Computed values

DFT-r2SCAN run on Co7Pt (Fm-3m, No. 225), dilute As impurity finished: heat of solution of As = 0.14 eV, heat of solution of As at saturation = 0.79 eV, change of volume by one atom of As = 3.3 Å³
DFT-r2SCAN run on Co28Al (I-43m, No. 217), dilute As impurity finished: heat of solution of As = 0.39 eV, heat of solution of As at saturation = 0.80 eV, change of volume by one atom of As = 3.8 Å³
DFT-r2SCAN run on Co7Ni2 (P-31m, No. 162), dilute As impurity finished: heat of solution of As = 0.09 eV, heat of solution of As at saturation = 0.71 eV, change of volume by one atom of As = 2.6 Å³
DFT-r2SCAN run on C40 titanium disilicide (P6222, No. 180), dilute As impurity finished: heat of solution of As = -0.30 eV, heat of solution of As at saturation = 0.23 eV, change of volume by one atom of As = 2.1 Å³
DFT-r2SCAN run on CuSi (Immm, No. 71), dilute As impurity finished: heat of solution of As = 0.28 eV, heat of solution of As at saturation = 0.53 eV, change of volume by one atom of As = 4.4 Å³
DFT-r2SCAN run on ZrSi2-type hafnium disilicide, dilute As impurity finished: heat of solution of As = 0.27 eV, heat of solution of As at saturation = 0.86 eV, change of volume by one atom of As = 3.7 Å³
DFT-r2SCAN run on Zr6CN (P-31c, No. 163), dilute As impurity finished: heat of solution of As = -1.96 eV, heat of solution of As at saturation = 1.38 eV, change of volume by one atom of As = 16.0 Å³
DFT-r2SCAN run on FeCo4 (I4/m, No. 87), dilute As impurity finished: heat of solution of As = 0.28 eV, heat of solution of As at saturation = 0.69 eV, change of volume by one atom of As = 2.1 Å³